Task: estimate the HSE06 on r²SCAN geometries result for a Ga atom (neighbours O at 1.79, 1.85 and 1.87 Å; nearest metal Ga at 2.60 Å; 1.61 Å from the defect) with the most spin in its sphere at an O vacancy (charge +1; the missing O was bonded to 3 Ga; nearest metals Ga at 1.6 Å, Ga at 1.9 Å, Ga at 2.7 Å, Zn at 3.2 Å and Zn at 3.2 Å) in amorphous gallium-zinc oxide (1:1 Ga:Zn) (remark: not checked against measurements; a learned potential made the glass; this method's Ga and In couplings were 30 to 70% too small in two measured radicals; the isotropic part lacks core polarization; this form is never the stable one in HSE06).
Answer: isotropic ⁶⁹Ga hyperfine coupling 997 MHz, principal ⁶⁹Ga hyperfine value (smallest in size) 925 MHz, principal ⁶⁹Ga hyperfine value (middle in size) 929 MHz and principal ⁶⁹Ga hyperfine value (largest in size) 1137 MHz

Task: estimate the HISS result for Sc on Ga's site next to a vacancy of N in wurtzite GaN (P63mc) (net spin 0 μB at charge +3 and 1 μB at charge +2, in a metastable form at charge +3) (remark: the pair isn't bound at some charges; such values missed their lab check).
Answer: vertical emission energy if radiative (electron capture at charge +3) 2.70 eV and vertical photoionization energy (hole release from charge +3) 1.35 eV

Q: What does DFT (r2SCAN) give for the Si_Zr-H_i complex in monoclinic zirconia (charge +1, C1 symmetry, atom: the defect's Si, with 4 O as neighbours)?
A: The on-site force constant (stiffest axis, with all other atoms held) is 45.1 eV/Å², the on-site force constant (middle axis, with all other atoms held) is 43.9 eV/Å² and the on-site force constant (softest axis, with all other atoms held) is 32.5 eV/Å².

Task: estimate the HSE06 ΔSCF on r²SCAN+rVV10 geometries result for clean wurtzite ZnO(10-10).
Answer: core-level O 1s binding energy (interior line, about 5 Å deep, from the vacuum level, calibrated to one measured line) 535.37 eV

Task: estimate the PBEsol on rescaled r²SCAN geometries result for O trapped at a vacancy in tungsten (Pm-3n, No. 223) (the lowest of the inequivalent W sites, vacancies in equilibrium, under 1 bar each of H2O and H2, if no compound forms) (remark: not checked against measurements).
Answer: log10 of the solubility in O atoms per host atom (100 °C) -55.9, log10 of the solubility in O atoms per host atom (400 °C) -31.6 and log10 of the solubility in O atoms per host atom (800 °C) -20.2

Q: What does r²SCAN + T-matrix and Boltzmann transport give for P_i in B1 magnesium oxide (charge state +3, free-carrier scattering neglected, defect concentration 1 × 10²⁰ cm⁻³) (remark: this method missed its lab check on dopants that give free carriers; the defect's scattering is probably a little low)?
A: The reduction of the lattice thermal conductivity at 300 K is 43 % and the added thermal resistivity at 300 K is 14 m K/kW.

Task: estimate the DD-RSH-CAM result for Re_Si in diamond cubic silicon (remark: a charge may not be stable).
Answer: highest stable charge 1 e

Q: What does ωB97M-V/SMD//B3LYP-D4 with no outer waters give for aqueous HNO2 (singlet, protonated at O; ligand, in any protonation state: nitrite)?
A: The intrinsic atomic orbital charge on the most negative donor atom is -0.44 e and the intrinsic atomic orbital charge on the most positive H is 0.441 e.

Task: estimate the HSE06+D3(BJ)//r²SCAN+rVV10 result for a single Rh adatom on α-cristobalite SiO2(101) with 4.9 Si-CH3 per nm² (before reaction with the surface) (remark: the same calculation in r2SCAN+rVV10 missed its lab check; an atom lies within the surface).
Answer: binding energy against the free atom (positive if bound) 1.28 eV

Q: What does r²SCAN-D4//ωB97X-D3(BJ) give for the reactant complex (RC) for the ligand-exchange reaction ScCl3 + Zn(C2H5)2 → Sc(C2H5)Cl2 + Zn(C2H5)Cl in the gas phase (singlet state) (remark: not checked against measurements)?
A: The enthalpy at 298 K relative to the separated reactants is -122.7 kJ/mol.

Q: What does r²SCAN+rVV10 give for (111)-oriented polar orthorhombic Hf0.5Zr0.5O2 (space group Pca2_1) between short-circuited (0001)-oriented ruthenium electrodes (6 cation planes thick, ordered alloy, hcp Ru strained to fit the film, abrupt single-domain model, polarization counted from cubic fluorite, with 1/2 O removed and 1/2 N added for each outermost cation at its top interface, polarized away from the top interface, at the interface that the polarization points away from) (remark: not checked against measurements)?
A: The distance from the film's outermost cations to the electrode's first plane is 2.75 Å, the buckling of the electrode's first plane is 0.20 Å, the Bader charge of the nearer half of the electrode is 2.18 e/nm², the mean Bader charge of the film's outermost N is -1.30 e, the mean Bader charge of the film's outermost O is -1.28 e and the greatest height of the film's N beyond its outermost cations is 1.46 Å.

Q: What does RPBE//r²SCAN+rVV10 give for the reaction Hf(NMe2)3* → Hf(NMe2)2* + NMe2* (further dissociation; following Hf(NMe2)4 → Hf(NMe2)3* + NMe2*; the grafted Hf is bonded to one N of the surface) on uncovered TiN(100) surface (lateral cell area of 1.16 nm²) (remark: not checked against measurements; its electronic state is in doubt; other bonds change too)?
A: The reaction energy is 1.04 eV.

Q: What does HSE06 on r²SCAN geometries give for a Zn atom (bonded to 4 O; 3.38 Å from the defect) at an O vacancy holding one H (charge -1; as H on metal; the missing O was bonded to 1 Ga and 2 Zn; nearest metals Zn at 1.6 Å, Zn at 1.7 Å, Zn at 2.1 Å, Zn at 2.2 Å and Zn at 3.3 Å) in a-InGaZnO (In:Ga:Zn = 1:1:4) (remark: such values missed their lab check; a learned potential made the glass; it may ionize in a larger cell; metals trap two of the electrons, and in HSE06 such forms are almost never as stable as charge +1; includes a lasting rearrangement of the glass)?
A: The quadrupole coupling C_Q of ⁶⁷Zn is 18.6 MHz.

Q: What does RPBE on r²SCAN geometries give for vacancy-assisted Cu migration in nickel monosilicide (Pnma, No. 62) (substitutional on the Si site, paired with a Si vacancy, b < a < c setting) (remark: not checked against measurements)?
A: The solute-vacancy binding energy (positive if they attract) is -0.21 eV.

Task: estimate the harmonic transition-state theory on rev-vdW-DF2 result for the reaction NiCl2* + SiH3* → NiCl* + SiH3Cl* on Si-terminated NiSi2(111) (remark: this method missed its lab check on barriers; the saddle is only one stage's, and another may be higher; DFT didn't follow the whole path).
Answer: log10 of the forward rate constant in s⁻¹ (200 °C, per site at unit coverages) 3.3, log10 of the forward rate constant in s⁻¹ (300 °C, per site at unit coverages) 4.8, log10 of the forward rate constant in s⁻¹ (400 °C, per site at unit coverages) 5.8 and log10 of the backward rate constant in s⁻¹ (300 °C, per site at unit coverages) 4.8

Task: estimate the RPBE//r²SCAN+rVV10 result for the reaction AlMe2(OiPr) → AlMe(OiPr)* + Me* (AlMe2(OiPr) = isopropoxodimethylaluminium) on Cu(111) (clean surface) (slab cell with a surface area of 0.88 nm²) (remark: not checked against measurements).
Answer: reaction energy (from the separated reactants to the adsorbed products) 0.61 eV